crystal, space group, theory, average volume per atom [A^3/atom]
Mo₂S₃Te, "Imm2, orthorhombic", PBE+D3(BJ), 19.1